individual Ru atom on the (0001) surface of Ti by GGA-PBEsol (remark: the program warned about an electronic state) → closest Ti separation at the energetically most favourable adsorption site 2.32 Å, adatom height at the lowest-energy site, relative to the outermost atom of the clean surface 1.53 Å, abs(m_s) of the adatom from Hirshfeld partitioning, lowest-energy adsorption site 0.00 μ_B